{"compound": "AgCuHgSnTe4", "space_group": "I-4", "system": "under an applied pressure of 4 GPa", "method": "r²SCAN", "change in volume [%]": -7.113}
{"compound": "HfZr2S2Se4", "space_group": "P3m1", "system": "at 1.5 GPa", "method": "r2SCAN+D3(BJ)", "change in volume [%]": -4.112}
{"compound": "Ga5P2As2Sb", "space_group": "R3m", "system": "under an applied pressure of 3 GPa", "method": "r²SCAN", "change in volume [%]": -3.751}
{"compound": "TiSiC2", "space_group": "P3m1", "system": "under an applied pressure of 3 GPa", "method": "HSE", "change in volume [%]": -1.433}
{"compound": "Hf6N2O", "space_group": "P-31m", "system": "under an applied pressure of 5 GPa", "method": "r²SCAN", "change in volume [%]": -2.486}
{"compound": "CsK2BiF6", "space_group": "R3", "system": "under an applied pressure of 3 GPa", "method": "r²SCAN", "change in volume [%]": -11.49}
{"compound": "AlB3As4", "space_group": "R3m", "system": "under an applied pressure of 20 GPa", "method": "r²SCAN", "change in volume [%]": -12.98}
{"compound": "MgHgTe2", "space_group": "I-42d", "system": "at 2 GPa", "method": "r²SCAN", "change in volume [%]": -4.560}
{"compound": "ZrAs2O6F2", "space_group": "P-3m1", "system": "under an applied pressure of 8 GPa", "method": "HSE06+D3", "remark": "doubtful: two programs disagree under rVV10", "change in volume [%]": -22.61}
{"compound": "Zn2SiO4", "space_group": "I-42d", "system": "at 9 GPa", "method": "r²SCAN", "change in volume [%]": -5.529}
{"compound": "SiGe7", "space_group": "P-4m2", "system": "at 2 GPa", "method": "HSE", "change in volume [%]": -2.457}
{"compound": "H4SnNCl3", "space_group": "R3", "system": "under an applied pressure of 1.5 GPa", "method": "HSE06+D3", "change in volume [%]": -10.86}
{"compound": "Ba2NF", "space_group": "R-3m", "system": "at 4 GPa", "method": "r²SCAN", "change in volume [%]": -6.339}
{"compound": "Zr3SSe5", "space_group": "P3m1", "system": "under an applied pressure of 4 GPa", "method": "r2SCAN+D3(BJ)", "change in volume [%]": -8.661}
{"compound": "NiSnF6", "space_group": "R-3", "system": "at 5 GPa", "method": "HSE", "change in volume [%]": -14.43}
{"compound": "beta-SrCN2", "space_group": "R-3m", "system": "under an applied pressure of 4 GPa", "method": "GGA-PBEsol", "change in volume [%]": -5.702}
{"compound": "MgCd3S3Se", "space_group": "P3m1", "system": "at 3 GPa", "method": "HSE", "change in volume [%]": -4.702}
{"compound": "InAl2PAs2", "space_group": "I-4m2", "system": "at 2 GPa", "method": "r²SCAN", "change in volume [%]": -2.515}
{"compound": "V4Mo", "space_group": "R-3m", "system": "under an applied pressure of 4 GPa", "method": "r²SCAN", "change in volume [%]": -1.861}
{"compound": "Cd3HgTe4", "space_group": "R3m", "system": "at 0.5 GPa", "method": "HSE", "change in volume [%]": -1.213}
{"compound": "Hf6PtAl2", "space_group": "P-62m", "system": "under an applied pressure of 8 GPa", "method": "r²SCAN", "change in volume [%]": -5.388}
{"compound": "InAl5AsSb5", "space_group": "P3m1", "system": "under an applied pressure of 3 GPa", "method": "HSE", "change in volume [%]": -4.671}
{"compound": "Li2YO6I", "space_group": "R-3", "system": "under an applied pressure of 8 GPa", "method": "r²SCAN", "change in volume [%]": -5.927}
{"compound": "ordered BeS0.5Se0.5", "space_group": "P-4m2", "system": "under an applied pressure of 4.5 GPa", "method": "r²SCAN", "change in volume [%]": -4.571}
{"compound": "HgGa2S2Se2", "space_group": "C2", "system": "at 1 GPa", "method": "r²SCAN", "change in volume [%]": -2.308}
{"compound": "BaPbWO6", "space_group": "P312", "system": "under an applied pressure of 2 GPa", "method": "r²SCAN", "change in volume [%]": -2.728}
{"compound": "Al2NP", "space_group": "P3m1", "system": "under an applied pressure of 3 GPa", "method": "r²SCAN", "change in volume [%]": -2.311}
{"compound": "K4CdAs2", "space_group": "R-3m", "system": "under an applied pressure of 6 GPa", "method": "r²SCAN", "change in volume [%]": -20.23}
{"compound": "Mo2Ag2Cu", "space_group": "I4mm", "system": "under an applied pressure of 4 GPa", "method": "r²SCAN", "change in volume [%]": -2.112}
{"compound": "Hf2GaSb3", "space_group": "P-4m2", "system": "under an applied pressure of 6 GPa", "method": "r²SCAN", "change in volume [%]": -5.207}
{"compound": "K3Cu3P2", "space_group": "R-3m", "system": "under an applied pressure of 2 GPa", "method": "HSE", "change in volume [%]": -6.116}
{"compound": "PbO2", "space_group": "C2/m", "system": "under an applied pressure of 3 GPa", "method": "r²SCAN", "change in volume [%]": -6.306}